Computed values

compound; space group; system; functional; remark; result
Al2 Cu2 Ni1 Pt1 Ti2; P4̄m2, #115; neutral Ti_Ni defect, supercell size: 32 atoms; r²SCAN; -; "mean outward displacement of first-shell atoms from the defect site 0.089 Å; maximum displacement of a host atom from its unrelaxed position 0.112 Å"
Ag1 Ba1 S2 Sc1 Se1; Cmcm, #63; Co_Ag defect, site fraction 1/6; AM05; doubtful: it includes the strain energy of another functional's geometry; substitution energy 0.47 eV
ordered Ga₀.₃₇₅Al₀.₆₂₅P₀.₅As₀.₅; R3m, #160; neutral V_As defect (next to 4 Al), relative to the pure elements, supercell of 48 atoms; r2SCAN+D3(BJ)-ATM; doubtful: it includes the strain energy of another functional's geometry; defect formation energy 4.51 eV
Ag3 Ge1 Mg4(112̄0); R3̄m, #166; 7.0 Å thick film; HSE06; doubtful: it includes the strain energy of another functional's geometry; surface formation energy 0.73 J/m²
akimotoite (magnesium metasilicate); R3̄, #148; Ru_Si defect, site fraction 1/14; r2SCAN-L; -; "net spin magnetisation per cell 2 μ_B; largest on-site spin moment 1.488 μ_B"
Hg1 Pb2 S5 Sn2; Cm, #8; -; PET-OMAD-S (machine-learned potential); -; B0 38 GPa
As1 Ca1 Mg1 Sb1 Sr1; Cmc2₁, #36; -; PBEsol; -; electron effective mass 0.28 m_e
Hf1 Rh1 Sc1 Zn1; F4̄3m, #216; neutral Hf_Zn defect, supercell size: 32 atoms; PBEsol; -; density of states N(E) averaged over approximately EF ± 0.4 eV 0.775 states/eV per atom
As1 Hf1(001); Cmcm, #63; 10.9 Å thick film; HSE12s; -; density of states N(E) averaged over approximately EF ± 0.2 eV 0.350 states/eV per atom
P1 Rh3 Y1; I4mm, #107; neutral V_Y defect, relative to the pure elements, supercell of 25 atoms; r2SCAN+rVV10+SOC; doubtful: it includes the strain energy of another functional's geometry; defect formation energy 5.69 eV
B3 Os2(101̄0); P6₃/mmc, #194; 7.6 Å thick film; HSE06; -; vacuum work function 5.27 eV
Sc1 Se3 Zr1; P6̄c2, #188; -; SCAN; -; density of states N(E) averaged over approximately EF ± 0.4 eV 0.278 states/eV per atom
6H-zinc(II) sulfide; P6₃mc, #186; Te_Zn defect (site 2 of 3), site fraction 1/24; HSE06; doubtful: it includes the strain energy of another functional's geometry; substitution energy 4.37 eV
Ag2 Ba1 Se2 Si1 Te2; Fmm2, #42; -; HSE06; -; "calculated maximum bandgap in the neighbourhood of the Fermi energy 1.270 eV; calculated electronic gap between occupied and empty levels 1.270 eV"
Hg1 Se1 Te5 Zn5; Cm, #8; -; r²SCAN; -; "lattice parameter a 16.04 Å; b 4.316 Å; length of lattice vector c 10.32 Å"
PbCd5Se6; R3; neutral Cd vacancy (site 2 of 3), 24-atom cell, from the pure elements; r2SCAN+rVV10; -; defect formation energy 2.22 eV
Zr3TiMo2N6; C2/m; -; PBEsol; -; atomic volume 11.0 A^3/atom
PtTa2S6; C2/m; sheet, 2 layers; SCAN+rVV10; -; density of states N(E) averaged over approximately EF ± 0.2 eV 0.114 states/eV per atom
O11 Sr1 Ta4; P6₃22, #182; Fe_Ta defect (site 2 of 2), site fraction 1/8; r²SCAN; -; substitution energy 8.11 eV
rutile-type silicon dioxide; -; Be_Si defect, site fraction 1/16; r²SCAN; -; "lattice parameter a 4.188 Å; length of lattice vector c 2.666 Å; average nearest-neighbor distance at the 6-coordinate dopant site 1.817 Å; ΔV/V (per-atom volumes) 0.009 %"
Ca1 Ge1 In1; P6₃/mmc, #194; -; r²SCAN; -; density of states N(E) averaged over approximately EF ± 0.4 eV 0.188 states/eV per atom
Al6 Cu3 Li1 Ni2 Y6; P6̄, #174; -; PET-OMat-S (machine-learned potential); -; B0 74 GPa
Mg2 Se1 Te5 Zn4; P3m1, #156; neutral Zn_Mg defect (site 1 of 2), supercell size: 36 atoms; HSE06; -; "calculated maximum bandgap in the neighbourhood of the Fermi energy 1.759 eV; calculated electronic gap between occupied and empty levels 1.759 eV"
Ag1 As1 Li2 S2 Se2; Fmm2, #42; -; PET-MAD-S 1.6 (machine-learned potential); -; formation energy from the elements -0.65 eV per atom
cristobalite-type PNO; I2₁2₁2₁, #24; -; vdW-DF-C09; -; "calculated maximum bandgap in the neighbourhood of the Fermi energy 5.074 eV; calculated electronic gap between occupied and empty levels 5.074 eV"
L12 Fe₃Ge; -; Re_Fe defect, 16.7% Re substitution; PBEsol; -; "density of states N(E) averaged over approximately EF ± 0.4 eV 0.842 states/eV per atom; near-EF spin polarization -24.32 %; net spin magnetisation per cell 12.51 μ_B; largest on-site spin moment 2.524 μ_B"
Au1 Cu2 Y4 Zn1; R3̄m, #166; -; PBEsol; -; "density of states N(E) averaged over approximately EF ± 0.2 eV 0.672 states/eV per atom; Voigt–Reuss–Hill shear modulus 35.68 GPa; Young's modulus (Voigt–Reuss–Hill average) 93.08 GPa; stiffness matrix element C11 130.4 GPa; stiffness matrix element C12 56.13 GPa; stiffness matrix element C13 53.35 GPa"
Al4 La2 Pd3 Pt1; P4̄m2, #115; Ni_Al defect (site 2 of 3), site fraction 1/16; r²SCAN; -; "lattice parameter a 4.372 Å; length of lattice vector c 10.23 Å; average nearest-neighbor distance at the 4-coordinate dopant site 2.567 Å; ΔV/V (per-atom volumes) -0.666 %"
Pd1 Sn1 Zr1; P6₃/mmc, #194; neutral Pd_Sn defect, relative to the pure elements, supercell of 36 atoms; PET-MAD-S 1.6 (machine-learned potential); -; defect formation energy -0.16 eV
Pb2 Se3 Tl2(110); C2/m, #12; 12.4 Å thick film; HISS; -; calculated minimum direct band gap 1.937 eV
Ag1 Ni2 Sc1; P4/mmm, #123; -; HSE06; -; "stiffness matrix element C33 188.9 GPa; stiffness matrix element C44 75.62 GPa; Poisson's ratio (Voigt–Reuss–Hill average) 0.313"
Al3 Nb5; -; slab model of the (101) surface, with a thickness of about 11 Å; HSE06; -; vacuum work function 4.26 eV